At the HSE06 hybrid DFT level, Pd incorporated on the Si sublattice (Pd$_\text{Si}$) in 4H-SiC (No. 186) (4H polytype, charge +1, spin 1/2, on the hexagonal site of Si, about C3v symmetry, nucleus: Si with 4 C at 1.87 to 1.88 Å, 5.01 Å from the atom with the most spin, mean of 3 alike) (remark: the isotropic part lacks core polarization) shows a smallest-magnitude principal value of the ²⁹Si hyperfine tensor of -10.2 MHz, a ²⁹Si hyperfine parameter A$_2$ (principal values ordered by magnitude) of -10.6 MHz and a largest-magnitude principal value of the ²⁹Si hyperfine tensor of -14.5 MHz.
At the HSE06 hybrid DFT level, W on a lattice site (W$_\text{Si}$) in Si (charge -1, spin 1/2, about D2d symmetry, nucleus: Si with 4 Si at 2.35 to 2.36 Å, 4.52 Å from the atom with the most spin, mean of 8 alike) (remark: the isotropic part lacks core polarization) shows a smallest-magnitude principal value of the ²⁹Si hyperfine tensor of 1.22 MHz, a ²⁹Si hyperfine parameter A$_2$ (principal values ordered by magnitude) of 1.64 MHz and a largest-magnitude principal value of the ²⁹Si hyperfine tensor of 1.86 MHz.
At the HSE06 hybrid DFT level, a F–Zr defect pair (F$_\text{i}$–Zr$_\text{Si}$) in alpha-quartz SiO$_2$ (No. 154) (charge 0, spin 1/2, about C1 symmetry, nucleus: Si with 4 O at 1.61 to 1.63 Å, 3.53 Å from the atom with the most spin) (remark: the isotropic part lacks core polarization) shows a smallest-magnitude principal value of the ²⁹Si hyperfine tensor of 0.22 MHz, a ²⁹Si hyperfine parameter A$_2$ (principal values ordered by magnitude) of 0.36 MHz and a largest-magnitude principal value of the ²⁹Si hyperfine tensor of -0.79 MHz.